## α-cristobalite SiO2(101) with a surface NH2 density of 4.9 nm⁻², O atom (in O2; bonded to O, and to Si of the surface) of reacted O3 (split into H2NO (with NH2 from the slab, with no bond to the surface) and O2 (on Si)), surface coverage 0.61 nm⁻²
HSE06 ΔSCF on r2SCAN+rVV10 geometries results
remark: not checked against measurements; one of several forms of this termination; the surface is metastable, as it has a lower form; other products may be lower
O 1s binding energy minus that of O bonded to O in gaseous O3: -4.63 eV

## amorphous In-Ga-Zn-O (In:Ga:Zn = 2:1:3), O atom (neighbours Zn at 1.94 Å (which has 5 O), Zn at 1.94 Å (4 O), In at 2.15 Å (6 O), In at 2.28 Å (5 O)), no defects, quench #4
LAK ΔSCF on r2SCAN geometries results
remark: not checked against measurements; a learned potential made the glass
O 1s binding energy relative to the average for oxygen in the defect-free film: -0.02 eV

## amorphous gallium zinc oxide with an atomic Ga:Zn ratio of 5:1, O atom (of a hydroxyl; neighbours Ga at 1.89 Å (which has 4 O), Ga at 1.89 Å (3 O); H at 0.973 Å; 0.97 Å from the defect) at an O vacancy holding two H (charge +2; as one H on metal and a hydroxyl; the missing O was bonded to 3 Ga; nearest metals Ga at 1.8 Å, Ga at 2.0 Å, Ga at 2.2 Å, Ga at 3.1 Å and Zn at 3.6 Å)
LAK ΔSCF on r2SCAN geometries results
remark: a learned potential made the glass; without the cell's charged background, about 0.2 eV higher per unit of positive charge
O 1s binding energy relative to the average for oxygen in the defect-free film: 2.23 eV

## amorphous indium gallium oxide with an atomic In:Ga ratio of 1:2, O atom (neighbours Ga at 1.86 Å (which has 5 O), Ga at 1.93 Å (5 O), In at 2.44 Å (6 O); 2.87 Å from the defect) at an O vacancy (charge +2; the missing O was bonded to 1 In and 2 Ga; nearest metals Ga at 2.1 Å, Ga at 2.4 Å, Ga at 2.8 Å, In at 3.2 Å and Ga at 3.4 Å)
HSE06 ΔSCF on r2SCAN geometries results
remark: not checked against measurements; a learned potential made the glass; includes a lasting rearrangement of the glass; without the cell's charged background, about 0.2 eV higher per unit of positive charge
O 1s binding energy relative to the average for oxygen in the defect-free film: -0.62 eV

## amorphous indium zinc oxide with an atomic In:Zn ratio of 1:5, O atom (neighbours Zn at 1.94 Å (which has 3 O), Zn at 2.01 Å (4 O), Zn at 2.01 Å (5 O), Zn at 2.04 Å (4 O); 3.33 Å from the defect) at interstitial H (charge -1; as H on metal; nearest metals Zn at 1.7 Å, Zn at 1.7 Å, Zn at 2.6 Å, In at 2.6 Å and In at 3.3 Å)
r2SCAN ΔSCF results
remark: not checked against measurements; a learned potential made the glass; usually not the lowest form at this charge; without the cell's charged background, about 0.2 eV higher per unit of positive charge
O 1s binding energy relative to the average for oxygen in the defect-free film: 0.30 eV

## amorphous Al2O3 film on amorphous SiO2, O atom (bonded to 2 Si at 1.61 to 1.62 Å with an angle of 133°; 5.0 Å from the defect's centre; 1.9 Å into the amorphous SiO2 from the interface) at an O vacancy (charge 0; 3.1 Å into the amorphous SiO2 from the interface) in a stack
PBEsol ΔSCF on HSE06 geometries results
remark: atoms' shifts narrowly missed their lab check; one small model of the interface; includes this model's interface dipole
core-level shift (CLS) of O 1s from its mean binding energy inside the pristine (defect-free) amorphous Al2O3: 0.80 eV
initial-state term of the O 1s XPS chemical shift, measured from the mean peak position within the amorphous Al2O3 layer of the model without the defect: 0.26 eV
O 1s final-state shift, referenced to the mean peak position in the interior of the pristine amorphous Al2O3: 0.54 eV

## amorphous In-Ga-Zn oxide (In:Ga:Zn = 4:1:1), O atom (neighbours In at 2.19 Å (which has 6 O), In at 2.20 Å (6 O), In at 2.24 Å (6 O), In at 2.36 Å (6 O), In at 2.46 Å (6 O)), defect-free, quenched sample 6
r2SCAN ΔSCF results
remark: not checked against measurements; a learned potential made the glass
O 1s binding energy relative to the average for oxygen in the defect-free film: -0.02 eV

## amorphous Al2O3 film on amorphous InGaZnO4, O atom (bonded to 3 Al at 1.77 to 1.83 Å; 2.3 Å from the defect's centre; 4.7 Å into the amorphous Al2O3 from the interface) at an O vacancy (charge 0; 4.3 Å into the amorphous Al2O3 from the interface) in a stack
HSE06 ΔSCF results
remark: atoms' shifts narrowly missed their lab check; one small model of the interface
defect-induced shift in the O 1s binding energy of the same atom: -0.08 eV

## amorphous indium gallium oxide with an atomic In:Ga ratio of 1:1, O atom (of a hydroxyl; neighbours Ga at 1.83 Å (which has 4 O), In at 2.16 Å (6 O), In at 2.26 Å (7 O); H at 1.110 Å; 1.11 Å from the defect) at interstitial H (charge +1; as a hydroxyl; nearest metals Ga at 2.4 Å, Ga at 2.5 Å, In at 2.6 Å, In at 2.6 Å and In at 2.7 Å)
LAK ΔSCF on r2SCAN geometries results
remark: a learned potential made the glass; without the cell's charged background, about 0.2 eV higher per unit of positive charge
O 1s binding energy relative to the average for oxygen in the defect-free film: 0.84 eV

## amorphous indium gallium oxide with an atomic In:Ga ratio of 2:1, O atom (neighbours In at 2.10 Å (which has 5 O), In at 2.11 Å (6 O), In at 2.15 Å (6 O); 3.66 Å from the defect) at interstitial H (charge -1; as H on metal; nearest metals Ga at 1.7 Å, In at 1.9 Å, In at 2.9 Å, In at 3.2 Å and Ga at 3.6 Å)
r2SCAN ΔSCF results
remark: not checked against measurements; a learned potential made the glass; usually not the lowest form at this charge; without the cell's charged background, about 0.2 eV higher per unit of positive charge
O 1s binding energy relative to the average for oxygen in the defect-free film: -0.30 eV

## hexagonal lanthanum oxide, V(La)–Al(La) center, charge -3, atom: O with 1 Al at 1.78 Å and 3 La at 2.45 to 3.06 Å, 1.8 Å from the defect
HSE06 ΔSCF on r2SCAN geometries results
remark: such values missed their lab check
O 1s core-level shift relative to the same site in the perfect crystal: -0.16 eV
O 1s core-level binding energy shift relative to the average over O sites in the perfect crystal: -0.03 eV

## amorphous SiO2 film with Mo(110) top and bottom electrodes and 1.8 × 10¹⁴ cm⁻² of extra oxygen, O atom (bonded to 1 Si at 1.66 Å and 3 Mo at 2.20 to 2.33 Å; 3.7 Å from the defect's centre; 1.7 Å into the amorphous SiO2 from the electrode's outer plane) at interstitial C (0.3 Å outside the electrode's outer plane) in a stack
LAK ΔSCF on r2SCAN geometries results
remark: atoms' shifts narrowly missed their lab check; one small model of the interface; the stack has a lower, rebuilt form
defect-induced shift in the O 1s binding energy of the same atom: 0.74 eV

## amorphous Al2O3 film on amorphous In3GaZn2O8, O atom (bonded to 1 Zn at 1.98 Å and 3 In at 2.11 to 2.34 Å; 4.7 Å from the defect's centre; 2.4 Å into the amorphous In3GaZn2O8 from the interface) at an O vacancy (charge 0; 5.2 Å into the amorphous In3GaZn2O8 from the interface) in a stack
HSE06 ΔSCF results
remark: atoms' shifts narrowly missed their lab check; one small model of the interface
defect-induced shift in the O 1s binding energy of the same atom: 0.39 eV

## W(001)/Hf0.5Zr0.5O2/W(001) heterostructure with Hf0.5Zr0.5O2 in the orthorhombic phase, O atom (bonded to 1 Hf at 2.04 Å and 2 Zr at 2.15 to 2.16 Å; 3.3 Å from the defect's centre; 3.6 Å into the orthorhombic Hf0.5Zr0.5O2 from the electrode's outer plane that the polarization points towards) at an O vacancy (2.0 Å into the orthorhombic Hf0.5Zr0.5O2 from the electrode's outer plane that the polarization points towards) in a stack
PBEsol ΔSCF on r2SCAN geometries results
remark: atoms' shifts narrowly missed their lab check; one small model of the interface; the shift's zero is unsure by a few tenths of an eV
chemical shift of the O 1s line relative to its mean in defect-free orthorhombic Hf0.5Zr0.5O2 3 to 5.5 Å from the metal: -0.31 eV
initial-state part of the O 1s shift (relative to the mean line 3 to 5.5 Å from the metal in the orthorhombic Hf0.5Zr0.5O2 without the defect): -0.14 eV
final-state (screening) part of the O 1s shift (relative to the mean line 3 to 5.5 Å from the metal in the orthorhombic Hf0.5Zr0.5O2 without the defect): -0.17 eV

## amorphous gallium zinc oxide with an atomic Ga:Zn ratio of 1:5, O atom (neighbours Zn at 1.77 Å (which has 2 O), Zn at 1.91 Å (4 O), Zn at 1.92 Å (4 O); 3.07 Å from the defect) at an O vacancy (charge +2; the missing O was bonded to 1 Ga and 2 Zn; nearest metals Ga at 1.8 Å, Zn at 2.1 Å, Zn at 2.5 Å, Zn at 3.2 Å and Zn at 3.6 Å)
r2SCAN ΔSCF results
remark: not checked against measurements; a learned potential made the glass; without the cell's charged background, about 0.2 eV higher per unit of positive charge
O 1s binding energy relative to the average for oxygen in the defect-free film: -0.20 eV

## amorphous Ga2O3, O atom (neighbours Ga at 1.75 Å (which has 4 O), Ga at 1.80 Å (4 O); 2.48 Å from the defect) at an O vacancy holding two H (charge 0; as two H on metals; the missing O was bonded to 3 Ga; nearest metals Ga at 1.9 Å, Ga at 2.2 Å, Ga at 2.6 Å, Ga at 2.7 Å and Ga at 2.9 Å)
HSE06 ΔSCF on r2SCAN geometries results
remark: not checked against measurements; a learned potential made the glass
O 1s binding energy relative to the average for oxygen in the defect-free film: -0.97 eV

## fluorinated hexagonal (wurtzite) ZnO(10-10) with a surface F density of 11.9 nm⁻², O atom (in C5H7O2; bonded to C, and to 2 Zn of the surface) of reacted acetylacetone (enol) (split into C5H7O2 (on Zn) and H (on O)), surface coverage 0.75 nm⁻²
PBEsol ΔSCF on r2SCAN+rVV10 geometries results
remark: not checked against measurements; the surface is metastable, as it has a lower form; other products may be lower
O 1s binding energy shift relative to O bonded to C in gas-phase acetylacetone: 0.70 eV

## SiO2 on (11-20)-oriented SiC (4H polytype), O atom (bonded to 1 H at 0.97 Å and 2 Si at 1.79 to 1.80 Å; bonded to the added H; 0.5 Å into the amorphous SiO2 from the interface) at N on C's site with added H (charge +2; 0.5 Å into the 4H-SiC from the interface) in a stack
PBEsol ΔSCF on HSE06 geometries results
remark: atoms' shifts narrowly missed their lab check; one small model of the interface
core-level shift (CLS) of O 1s from its mean binding energy inside the pristine (defect-free) amorphous SiO2: 3.28 eV
initial-state term of the O 1s XPS chemical shift, measured from the mean peak position within the amorphous SiO2 layer of the model without the defect: 3.92 eV
O 1s final-state shift, referenced to the mean peak position in the interior of the pristine amorphous SiO2: -0.64 eV

## OH-terminated α-Al2O3(0001) with terminal and bridging OH densities of 5.1 and 5.1 nm⁻², respectively, O atom (bonded to H and C; accepting an H bond from O, donating an H bond to O) of intact adsorbed acetylacetone (enol), surface coverage 0.73 nm⁻²
HSE06 ΔSCF on r2SCAN+rVV10 geometries results
remark: not checked against measurements; a bond of the surface opens
core-level O 1s binding-energy shift relative to O bonded to H and C in gaseous Hacac: 0.81 eV

## amorphous In-Ga-Zn-O (In:Ga:Zn = 1:4:1), O atom (neighbours Ga at 1.83 Å (which has 4 O), Ga at 1.97 Å (5 O), In at 2.16 Å (5 O); 3.82 Å from the defect) at an O vacancy (charge 0; the missing O was bonded to 1 Ga and 2 Zn; nearest metals Zn at 1.5 Å, Ga at 1.7 Å, Zn at 1.9 Å, Ga at 3.2 Å and In at 3.6 Å)
HSE06 ΔSCF on r2SCAN geometries results
remark: not checked against measurements; a learned potential made the glass; includes a lasting rearrangement of the glass
O 1s binding energy relative to the average for oxygen in the defect-free film: -0.20 eV

## amorphous indium zinc oxide with an atomic In:Zn ratio of 2:1, O atom (neighbours Zn at 2.02 Å (which has 3 O), In at 2.16 Å (5 O), In at 2.20 Å (6 O), In at 2.24 Å (6 O); 3.2 Å from the defect) at interstitial H (charge -1; as H on metal; nearest metals Zn at 1.6 Å, Zn at 1.7 Å, In at 2.9 Å, In at 3.3 Å and Zn at 3.6 Å)
LAK ΔSCF on r2SCAN geometries results
remark: not checked against measurements; a learned potential made the glass; usually not the lowest form at this charge; includes a lasting rearrangement of the glass; without the cell's charged background, about 0.2 eV higher per unit of positive charge
O 1s binding energy relative to the average for oxygen in the defect-free film: 0.28 eV

## amorphous HfO2 film on amorphous SiO2, O atom (bonded to 1 H at 0.97 Å and 3 Hf at 2.18 to 2.33 Å; bonded to the added H; 3.2 Å into the amorphous HfO2 from the interface) at interstitial H (charge +1; 4.0 Å into the amorphous HfO2 from the interface) in a stack
r2SCAN ΔSCF on HSE06 geometries results
remark: atoms' shifts narrowly missed their lab check; one small model of the interface; includes a wider rearrangement of the stack
core-level shift (CLS) of O 1s from its mean binding energy inside the pristine (defect-free) amorphous HfO2: 2.20 eV

## amorphous In-Ga-Zn-O (In:Ga:Zn = 2:1:1), O atom (neighbours Zn at 1.93 Å (which has 4 O), In at 2.14 Å (5 O), In at 2.16 Å (6 O), In at 2.47 Å (5 O); 2.23 Å from the defect) at an O vacancy holding one H (charge -1; as H on metal; the missing O was bonded to 3 In and 1 Zn; nearest metals In at 1.8 Å, In at 2.1 Å, Zn at 2.2 Å, In at 2.3 Å and Ga at 3.2 Å)
LAK ΔSCF on r2SCAN geometries results
remark: not checked against measurements; a learned potential made the glass; it may ionize in a larger cell; metals trap two of the electrons, and in HSE06 such forms are almost never as stable as charge +1; without the cell's charged background, about 0.2 eV higher per unit of positive charge
O 1s binding energy relative to the average for oxygen in the defect-free film: -0.75 eV

## amorphous indium zinc oxide with an atomic In:Zn ratio of 1:3, O atom (neighbours Zn at 1.88 Å (which has 4 O), Zn at 1.95 Å (4 O), Zn at 1.96 Å (4 O)), no defects, quench #5
r2SCAN ΔSCF results
remark: not checked against measurements; a learned potential made the glass
O 1s binding energy relative to the average for oxygen in the defect-free film: -0.24 eV

## monoclinic zirconia, Y(Zr)–Ge(Zr) center, charge -1, atom: O with 1 Ge at 1.85 Å, 1 Zr at 2.15 Å and 1 Y at 2.29 Å, 1.8 Å from the defect
HSE06 ΔSCF on r2SCAN geometries results
remark: such values missed their lab check
O 1s core-level shift relative to the same site in the perfect crystal: -0.18 eV
O 1s core-level binding energy shift relative to the average over O sites in the perfect crystal: -0.43 eV

## amorphous SiO2 film with W(110) top and bottom electrodes and 1.8 × 10¹⁴ cm⁻² of extra oxygen, O atom (bonded to 1 Si at 1.64 Å and 2 W at 2.05 to 2.24 Å; 2.1 Å from the defect's centre; 1.3 Å outside the electrode's outer plane) at a W vacancy (in the electrode's outer plane) in a stack
LAK ΔSCF on r2SCAN geometries results
remark: atoms' shifts narrowly missed their lab check; one small model of the interface; the stack has a lower, rebuilt form; the shift's zero is unsure by a few tenths of an eV
O 1s XPS chemical shift from the mean binding energy 3–5.5 Å from the metal electrode in defect-free amorphous SiO2: -1.07 eV

## o-Hf0.5Zr0.5O2(100)/a-SiO2 heterostructure, O atom (bonded to 2 Si at 1.62 to 1.64 Å with an angle of 114°; 2.5 Å from the defect's centre; 4.4 Å into the amorphous SiO2 from the interface) at an O vacancy (charge 0; 5.7 Å into the amorphous SiO2 from the interface) in a stack
PBEsol ΔSCF on HSE06 geometries results
remark: atoms' shifts narrowly missed their lab check; one small model of the interface; the alloy is an ordered stand-in
defect-induced shift in the O 1s binding energy of the same atom: -0.34 eV
initial-state O 1s binding energy shift relative to the same atom in the defect-free structure: -0.09 eV
final-state component of the O 1s CLS vs. the same atom in the defect-free cell: -0.25 eV

## amorphous Ga-Zn oxide (Ga:Zn = 1:2), O atom (neighbours Zn at 1.86 Å (which has 2 O), Zn at 1.90 Å (4 O), Zn at 2.05 Å (4 O), Zn at 2.10 Å (4 O); 2.67 Å from the defect) at an O vacancy (charge 0; the missing O was bonded to 1 Ga and 3 Zn; nearest metals Zn at 1.4 Å, Ga at 1.7 Å, Zn at 2.5 Å, Zn at 2.7 Å and Zn at 2.8 Å)
HSE06 ΔSCF on r2SCAN geometries results
remark: not checked against measurements; a learned potential made the glass
O 1s binding energy relative to the average for oxygen in the defect-free film: -0.21 eV

## amorphous gallium zinc oxide with an atomic Ga:Zn ratio of 2:1, O atom (neighbours Ga at 1.83 Å (which has 4 O), Zn at 1.87 Å (3 O), Ga at 1.87 Å (5 O); 2.49 Å from the defect) at interstitial H (charge -1; as H on metal; nearest metals Ga at 1.6 Å, Zn at 1.9 Å, Ga at 3.0 Å, Ga at 3.3 Å and Ga at 3.6 Å)
r2SCAN ΔSCF results
remark: not checked against measurements; a learned potential made the glass; usually not the lowest form at this charge; includes a lasting rearrangement of the glass; without the cell's charged background, about 0.2 eV higher per unit of positive charge
O 1s binding energy relative to the average for oxygen in the defect-free film: -0.37 eV

## Ge(100)-(2×1):H with H–Ge–Ge–H dimers, O atom (in O2; bonded to O, and to Ge of the surface; one of 2 alike) of reacted O2 (inserted into a surface Ge-Ge bond), surface coverage 0.78 nm⁻²
PBEsol ΔSCF on r2SCAN+rVV10 geometries results
remark: not checked against measurements; other products may be lower; less sure, as electrons probably drifted into a level that the hole pulls down
O 1s BE shift from O with 2 bonded H neighbors in H2O vapor: -3.95 eV

## amorphous gallium zinc oxide with an atomic Ga:Zn ratio of 1:1, O atom (neighbours Ga at 1.85 Å (which has 4 O), Ga at 1.87 Å (4 O), Zn at 2.07 Å (5 O); 2.59 Å from the defect) at interstitial H (charge -1; as H on metal; nearest metals Zn at 1.7 Å, Zn at 1.7 Å, Ga at 2.6 Å, Ga at 3.0 Å and Zn at 3.4 Å)
LAK ΔSCF on r2SCAN geometries results
remark: not checked against measurements; a learned potential made the glass; the structure isn't a minimum in HSE06; usually not the lowest form at this charge; without the cell's charged background, about 0.2 eV higher per unit of positive charge
O 1s binding energy relative to the average for oxygen in the defect-free film: 0.05 eV

## bare amorphous InGaZnO4, O atom (bonded to C; one of 5 alike) of intact adsorbed dicobalt hexacarbonyl tert-butylacetylene, coverage 0.86 per nm²
HSE06 ΔSCF on r2SCAN+rVV10 geometries results
remark: not checked against measurements; one small patch, and a learned potential made the glass; less sure, as electrons probably drifted into a level that the hole pulls down
core-level O 1s binding-energy shift (relative to O bonded to C in gaseous CCTBA): -0.07 eV